## InGaZnO4 in a low-density amorphous state at 5.53 g/cm³, Ga atom (neighbours O at 1.82, 1.84, 1.85 and 1.99 Å; nearest metal Zn at 3.13 Å; 2.27 Å from the defect) at an O vacancy (charge +2; the missing O was bonded to 1 Ga and 2 Zn; nearest metals Zn at 2.2 Å, Ga at 2.3 Å, Zn at 2.5 Å, Zn at 3.1 Å and Ga at 3.7 Å)
r²SCAN results
remark: such values missed their lab check; a learned potential made the glass
gallium-71 quadrupolar coupling C_Q: 29.5 MHz
quadrupolar asymmetry parameter η_Q: 0.49

## a-In–Ga–Zn–O with cation ratio In:Ga:Zn = 1:2:1, Ga atom (bonded to 5 O at 1.88 to 2.08 Å), quenched sample no. 4, free of defects
r²SCAN with semicore states results
remark: such values missed their lab check; a learned potential made the glass
gallium-71 quadrupolar coupling C_Q: 12.1 MHz

## a-In–Ga–Zn–O with cation ratio In:Ga:Zn = 3:1:2, Ga atom (bonded to 4 O; 3.88 Å from the defect) at an O vacancy (charge +2; the missing O was bonded to 3 In and 1 Ga; nearest metals Ga at 2.2 Å, In at 2.3 Å, In at 2.4 Å, In at 2.5 Å and Zn at 3.2 Å)
HSE06 on r²SCAN geometries results
remark: such values missed their lab check; a learned potential made the glass
gallium-71 quadrupolar coupling C_Q: 23.3 MHz

## a-GaZnO (Ga:Zn = 5:1), Ga atom (bonded to 5 O; 3.31 Å from the defect) at an O vacancy holding one H (charge -1; as H on metal; the missing O was bonded to 2 Ga and 2 Zn; nearest metals Ga at 1.4 Å, Ga at 1.7 Å, Ga at 2.1 Å, Ga at 3.0 Å and Ga at 3.6 Å)
r²SCAN results
remark: such values missed their lab check; a learned potential made the glass; metals trap two of the electrons, and in HSE06 such forms are almost never as stable as charge +1
gallium-71 quadrupolar coupling C_Q: -30.8 MHz
quadrupolar asymmetry parameter η_Q: 0.82

## amorphous In-Ga oxide (In:Ga = 1:1), Ga atom (bonded to 4 O; to 5 O without the defect; 3.62 Å from the defect) at an O vacancy holding two H (charge +2; as one H on metal and a hydroxyl; the missing O was bonded to 1 In and 2 Ga; nearest metals Ga at 1.8 Å, Ga at 1.9 Å, In at 2.4 Å, Ga at 3.4 Å and In at 3.8 Å)
HSE06 on r²SCAN geometries results
remark: such values missed their lab check; a learned potential made the glass
gallium-71 quadrupolar coupling C_Q: 14.1 MHz

## amorphous Ga2O3, Ga atom (bonded to 5 O; 2.61 Å from the defect) at interstitial H (charge +1; as a hydroxyl; nearest metals Ga at 2.4 Å, Ga at 2.5 Å, Ga at 2.6 Å, Ga at 2.7 Å and Ga at 3.2 Å)
HSE06 on r²SCAN geometries results
remark: such values missed their lab check; a learned potential made the glass
gallium-71 quadrupolar coupling C_Q: 15.1 MHz

## amorphous In-Ga oxide (In:Ga = 3:1), Ga atom (bonded to 5 O; 3.66 Å from the defect) at an O vacancy (charge +2; the missing O was bonded to 3 In; nearest metals In at 2.3 Å, In at 2.4 Å, In at 2.5 Å, In at 2.8 Å and Ga at 3.7 Å)
HSE06 on r²SCAN geometries results
remark: such values missed their lab check; a learned potential made the glass
gallium-71 quadrupolar coupling C_Q: 22.4 MHz

## amorphous In-Ga-Zn oxide (In:Ga:Zn = 2:2:1), Ga atom (bonded to 5 O at 1.89 to 2.00 Å), defect-free, quenched sample 6
LAK on r²SCAN geometries results
remark: such values missed their lab check; a learned potential made the glass
gallium-71 quadrupolar coupling C_Q: 20.2 MHz

## a-InGaO (In:Ga = 2:1), Ga atom (bonded to 5 O; 3.61 Å from the defect) at interstitial H (charge +1; as a hydroxyl; nearest metals Ga at 2.4 Å, In at 2.4 Å, Ga at 2.6 Å, Ga at 2.6 Å and In at 2.8 Å)
r²SCAN results
remark: such values missed their lab check; a learned potential made the glass; includes a lasting rearrangement of the glass; the sign means little, as η is near 1
gallium-71 quadrupolar coupling C_Q: -12.9 MHz
quadrupolar asymmetry parameter η_Q: 0.96

## amorphous In-Ga-Zn oxide (In:Ga:Zn = 5:1:3), Ga atom (bonded to 5 O at 1.86 to 2.09 Å), defect-free, quenched sample 3
r²SCAN results
remark: such values missed their lab check; a learned potential made the glass
gallium-71 quadrupolar coupling C_Q: -24.8 MHz
quadrupolar asymmetry parameter η_Q: 0.31

## amorphous In-Ga-Zn oxide (In:Ga:Zn = 1:3:6), Ga atom (bonded to 4 O; to 5 O without the defect; 2.19 Å from the defect) at an O vacancy holding one H (charge +1; as H on metal; the missing O was bonded to 2 In, 1 Ga and 1 Zn; nearest metals In at 1.8 Å, Zn at 2.2 Å, Ga at 2.2 Å, In at 2.5 Å and Zn at 3.4 Å)
HSE06 on r²SCAN geometries results
remark: such values missed their lab check; a learned potential made the glass; includes a lasting rearrangement of the glass
gallium-71 quadrupolar coupling C_Q: 30.5 MHz

## a-In–Ga–Zn–O with cation ratio In:Ga:Zn = 2:1:3, Ga atom (bonded to 4 O; 3.54 Å from the defect) at an O vacancy holding one H (charge +1; as H on metal; the missing O was bonded to 2 In, 1 Ga and 1 Zn; nearest metals In at 2.1 Å, In at 2.3 Å, Ga at 2.3 Å, Zn at 3.0 Å and Zn at 3.4 Å)
r²SCAN results
remark: such values missed their lab check; a learned potential made the glass; the sign means little, as η is near 1
gallium-71 quadrupolar coupling C_Q: 13.6 MHz
quadrupolar asymmetry parameter η_Q: 0.93